Simulation summary

Task: estimate the transition-state theory on rev-vdW-DF2//r2SCAN+rVV10 result for the reaction AlMe2(OiPr) → AlMe(OiPr)* + Me* (AlMe2(OiPr) = isopropoxodimethylaluminium) at a full inhibitor layer of butanethiol (bound by BuSH → C4H9* + S* + ½ H2; 2.7 per nm²) on bare W(110) (1.48 nm² cell, gas at 10 Pa) (remark: not checked against measurements; from a constrained structure, not a true saddle; the inhibitors move aside, over an unknown barrier; the product can fall back, so it assumes a further step that takes 1 s; the top may be a constrained point on the way into the layer; with estimated vibrations).
Answer: log10 of the net rate per site in s⁻¹, ignoring competing reactions (150 °C) -6.7, log10 of the net rate per site in s⁻¹, ignoring competing reactions (250 °C) -8.4 and log10 of the net rate per site in s⁻¹, ignoring competing reactions (350 °C) -9.6

Q: What does r2SCAN+rVV10 give for wurtzite GaN co-doped with Zn (16.7% of cation sites) and Ti (16.7% of cation sites) ((0001)-oriented film at +2% biaxial strain, single Ga₃₂Zn₈Ti₈N₄₈ special quasirandom structure)?
A: The mean Born effective charge of N (perpendicular to c) is -2.77 e and the mean Born effective charge of N (along c) is -2.95 e.

Q: What does B2GP-PLYP-D3(BJ)//ωB97X-D3(BJ) give for the gas-phase dissociative ionization e⁻ + InH(OH) → In(OH)⁺ + H + 2 e⁻ (remark: not checked against measurements)?
A: The thermochemical threshold energy at 0 K is 9.88 eV.

Q: What does PBEsol on HSE06 geometries give for the iron–vacancy complex (Fe_{Ga}–Va_{Ga}) in wurtzite GaN (P6₃mc) (charge -3, spin 5/2, about C1 symmetry, nucleus: Ga with 4 N at 1.92 to 1.96 Å, 3.2 Å from the atom with the most spin, the higher in isotropic coupling's size of 2 such)?
A: The quadrupole coupling eQVzz/h of ⁶⁹Ga is -8.44 MHz and the net spin on the atom (in its Voronoi cell) is 0.014 electrons.

Q: What does r2SCAN-D4//ωB97X-D3(BJ) give for the gas-phase dissociative electron attachment e⁻ + WCl4 → WCl3⁻ + Cl (remark: not checked against measurements)?
A: The thermochemical threshold energy at 0 K is 2.29 eV.

Q: What does rev-vdW-DF2 give for BH2OC(CF3)(CHC(CF3)(O)) adsorbed on Rh(211) (remark: this method missed its lab check)?
A: The adsorption energy (negative if bound) is -2.88 eV and the formation energy (against BH3(g), H2O(g), CH4(g), HF(g) and H2(g)) is 5.30 eV.

Task: estimate the r2SCAN+rVV10 result for Yb-doped, O-deficient tetragonal ZrO₂ (P42/nmc) with Yb on 18.8% of cation sites and compensating vacancies on 4.69% of O sites (σ = 0, single SQS configuration, Zr₂₆Yb₆O₆₁) (remark: not checked against measurements; nearer to cubic than to tetragonal).
Answer: Hill bulk modulus 171 GPa and Hill shear modulus 64 GPa

Q: What does r2SCAN give for an O atom (bonded to 2 Ga and 1 Zn; to 2 Ga and 2 Zn without the defect; 2.82 Å from the defect) at an O vacancy (charge 0; the missing O was bonded to 1 Ga and 3 Zn; nearest metals Zn at 1.5 Å, Ga at 1.7 Å, Zn at 1.8 Å, Zn at 2.5 Å and Ga at 3.3 Å) in amorphous Ga-Zn oxide (Ga:Zn = 1:1) (remark: not checked against measurements; a learned potential made the glass; with the core hole its sign may differ)?
A: The initial-state O 1s binding-energy shift (relative to its element's mean in the defect-free film) is 0.01 eV and the initial-state O 1s binding-energy shift (relative to the same atom without the defect) is -0.13 eV.

Task: estimate the r2SCAN+rVV10 result for a freestanding (110)-oriented film of GeO₂ in the α-PbO₂ structure (Pbcn, 5 cation layers thick) (bare slab, Miller indices for a 4.3 × 5.3 × 4.8 Å cell) (remark: not checked against measurements).
Answer: mean bond length of O bound to 2 cations (at the surface) 1.81 Å, mean Bader charge of O bound to 2 cations (at the surface) -1.20 e, mean bond length of O bound to 3 cations (at the surface) 1.89 Å and mean Bader charge of O bound to 3 cations (at the surface) -1.27 e

Task: estimate the HSE06 result for H_ad–Zr_W complex, free-standing 2H-phase WSe₂ single layer (remark: the same atoms are lower as another defect; not checked against measurements).
Answer: formation energy when neutral (from hcp Zr, H2 gas and bcc W) -0.56 eV

Q: What does r2SCAN give for an O atom (bonded to 1 In and 2 Zn; 2.68 Å from the defect) at an O vacancy holding two H (charge 0; as two H on metals; the missing O was bonded to 1 In, 1 Ga and 1 Zn; nearest metals Ga at 1.7 Å, Zn at 1.8 Å, In at 2.7 Å, Zn at 2.8 Å and In at 3.5 Å) in reduced-density amorphous InGaZnO₄ (ρ = 5.24 g cm⁻³) (remark: not checked against measurements; a learned potential made the glass; with the core hole its sign may differ)?
A: The initial-state O 1s binding-energy shift (relative to its element's mean in the defect-free film) is -0.60 eV and the initial-state O 1s binding-energy shift (relative to the same atom without the defect) is -0.15 eV.

Q: What does RPBE//rev-vdW-DF2 give for the formation of cyclo[CH₂CH₂CH₂CH₂CHCH]* and H* from cyclo[CH₂CH₂CH₂CH₂CH₂CH]* on the Si termination of tetragonal MoSi₂(112)?
A: The activation barrier from the adsorbed reactant is 1.89 eV.